Computed values

cubic PbS₂ (Pa3̄) by r2SCAN+rVV10 => smallest sulfur–sulfur separation d_min 2.08 Å, Pb–S nearest-neighbor distance 2.97 Å
kotoite-type Cd₃(BO₃)₂ by r2SCAN => B–O nearest-neighbor distance 1.37 Å, Cd–O nearest-neighbor distance 2.26 Å
triclinic TeO₂ (P1̄) by r2SCAN+rVV10 => Te–O nearest-neighbor distance 1.89 Å
Ag2Ga2Se3S (C2) by r2SCAN => Ga–S nearest-neighbor distance 2.31 Å, Ga–Se nearest-neighbor distance 2.41 Å, Ag–S nearest-neighbor distance 2.52 Å